DFT results

With r2SCAN, we obtain for an atomically thin sheet of Zr2NbSe6 a lattice constant a of 3.700 Å, a lattice constant b of 19.28 Å and a height between the outermost atoms of 3.216 Å.
Calculations on rhenium at the tungsten position (Re_W) (6-fold site) in HfW2 (space group P63/mmc, #194) (1-in-24 replacement) with r2SCAN yield a substitution energy of -0.67 eV.
With PBEsol, we obtain for Pt substituting for Pd in PdCuZn2 (space group P4/mmm) (1 in 8) a density of states within about 0.4 eV of the Fermi level of 0.315 states/eV per atom.
With HSE06, we obtain for arsenic at the tellurium position (As_Te) (site 2 of 2) in ordered Ba0.5Sr0.5Te (space group R3m, #160) (1-in-14 replacement) (remark: doubtful: differences from other cells or methods may come from unequal k-meshes, smearings or other settings) a largest spin moment on one atom of 0.301 μB.
Calculations on germanium at the phosphorus position (Ge_P) (next to 4 Al) in In3Al3P2As4 (space group P3m1, #156) (1-in-6 replacement) with HSE06 (remark: doubtful) yield a net spin moment of the cell of 0.000 μB and a largest spin moment on one atom of 0.046 μB.
Calculations on the (100) TaV2Co5 surface (space group I4/mmm, #139) (d_slab = 7.2 Å) with PBEsol yield a mean distance to the nearest neighbour of 2.372 Å, a distance between the film's outermost nuclei of 5.592 Å and a shortest distance between two atoms of 2.283 Å.
Calculations on cadmium at the lanthanum position (Cd_La) in 3R-LaCuO2 (1-in-8 replacement) with r2SCAN+D3(BJ)-ATM yield a net spin moment of the cell of 1 μB and a largest spin moment on one atom of 0.096 μB.
With PBEsol, we obtain for a neutral nitrogen-site vacancy (v_N) (next to 3 Hf and 3 Zr) in Hf3Zr4VN8 (space group R-3m, #166) (relative to the pure elements, supercell of 32 atoms) a formation energy of 3.50 eV.
With r2SCAN, we obtain for rhodium at the tin position (Rh_Sn) in kesterite-type Cu2ZnSnS4 (1-in-4 replacement) (remark: doubtful) a net spin moment of the cell of 1 μB and a largest spin moment on one atom of 0.618 μB.
Calculations on iodine at the sulfur position (I_S) (site 1 of 2) in Sc8As3SeS4 (space group R-3m, #166) (1-in-8 replacement) with PET-MAD-S 1.6 (machine-learned potential) yield a substitution energy of 3.37 eV.
Calculations on L12 NbRu3 with LDA yield a density of states within about 0.4 eV of the Fermi level of 1.064 states/eV per atom.
Calculations on Au4AgCu2Sn5 (space group P3m1, #156) with mBEEF yield a density of states within about 0.4 eV of the Fermi level of 0.368 states/eV per atom.